Computed values

The (11-20) surface of LiCuS [P63/mmc] (5.8 Å film) was studied in r²SCAN+D3(BJ), where its ionization energy equals 5.4 eV.
The (110) surface of zinc-blende SiGe (d$_{slab}$ = 7.9 Å, hydrogen termination) was studied in HSEsol, where its ionization energy equals 5.0 eV.
Within DFT (LDA), the (11$\bar{2}$0) surface of Ga$_{2}$NAs [P3m1, #156] (3.6 Å thick) is found to have an ionization energy of 5.4 eV.
Within DFT-r2SCAN, the (001) surface of rock-salt AgCl (8.4 Å thick) is found to have an ionization energy of 5.8 eV. Experimentally, AgCl (Fm-3m) has an ionisation energy of 7.55 eV (UPS).
The (001) surface of monoclinic InGaO$_{3}$ [C2/m, #12] (11.8 Å thick) was studied in DFT-PBEsol, where its ionization energy equals 6.6 eV.
Within HSEsol, the (100) surface of TaAs [I4$_{1}$md, #109] (3.4 Å thick) is found to have an ionization energy of 5.2 eV.
A (110) film of InSb (approximately 12 Å thick) was studied in PBE+D3(BJ), where its ionization energy equals 4.4 eV.
Within HSE03, the (010) surface of SnGeSiN$_{4}$ [P2$_{1}$/m, #11] (4.7 Å thick) is found to have an ionization energy of 6.3 eV.
A sheet of BiBr$_{3}$ was studied in DFT-PBEsol, where its ionization energy equals 7.2 eV.
A sheet of W2MoS4Se2 [Cm] (2 layers) was studied in rev-vdW-DF2 (remark: doubtful), where its ionization energy equals 5.5 eV.
Within DFT-PBE, the (11$\bar{2}$0) surface of Sn$_{2}$SeTe [R$\bar{3}$m, #166] (4.3 Å thick) is found to have an ionization energy of 4.7 eV.
Within DFT-PBEsol, a sheet of As (in-plane strain ε$_{xx}$ = ε$_{yy}$ = +2%) is found to have an ionization energy of 4.1 eV.
A sheet of HfZrS$_{4}$ [P2/m, #10] (1 layer thick) was studied in DFT-r2SCAN, where its ionization energy equals 6.7 eV.
The (11$\bar{2}$0) surface of Cd$_{2}$PI [P3m1, #156] (6.5 Å thick) was studied in PBEsol+D3, where its ionization energy equals 5.4 eV.
Within TPSS, the (010) surface of GeSnO4 [Cmmm] (13.3 Å film) is found to have an ionization energy of 7.4 eV.
Within PW91, the (010) surface of RbKCu$_{2}$O$_{4}$ [Amm2, #38] (4.7 Å thick) is found to have an ionization energy of 3.0 eV.